Crystal & Symmetry & Case & Functional & Remark & Result \\
\hline
Ru6 adsorbed on NH$_{2}$-terminated α-cristobalite SiO$_{2}$(101) with 4.9 groups per nm² & - & lowest-energy geometry found, no chemical reaction with the support & DFT-PBEsol & the same calculation in r2SCAN+rVV10 missed its lab check; may include a change of the surface itself; the surface is metastable, as it has a lower form & ΔE per atom relative to bulk metal 3.01 eV; E$_{bind}$ per atom, free-atom reference (positive = stable) 4.76 eV; binding energy relative to separate adsorbed clusters of 4 and 2 atoms (positive if bound) 4.87 eV \\
alpha-Al2O3 & R-3c & Ca on Al's site next to interstitial H, charge 0, C1 symmetry, local vibrational mode: the highest of 2, mainly a stretch of O-H & DFT-r2SCAN & the neighbours' giving way would lower it by roughly 3% & anharmonic fundamental frequency in the independent-mode approximation 3212 cm-1; ν$_{anh}$(0→2) 6219 cm-1; anharmonic fundamental wavenumber with deuterium substituted for hydrogen 2375 cm-1; anharmonic H/D frequency ratio 1.352; relative anharmonic correction to the harmonic frequency -5.9 % \\
unmodified tantalum (110) & - & ordered monolayer of the thiol C8H18S (R-SH → RS* + ½ H2, R = octyl), molecular coverage 3.72 nm⁻², 2 per periodic cell & optB88-vdW on rev-vdW-DF2 geometries & not checked against measurements; noisy by about 0.05 eV & work function of the bare surface 4.99 eV \\
cubic Y2O3 & Ia-3 & interstitial O, charge +1, spin 1/2, about C1 symmetry, nucleus: Y with 6 O at 2.16 to 2.32 Å, 2.29 Å from the atom with the most spin & DFT-HSE06 & the isotropic part lacks core polarization & isotropic HFCC of ⁸⁹Y 4.12 MHz; ⁸⁹Y dipolar hyperfine coupling constant T (A∥ = A$_{iso}$ + 2T) 0.11 MHz \\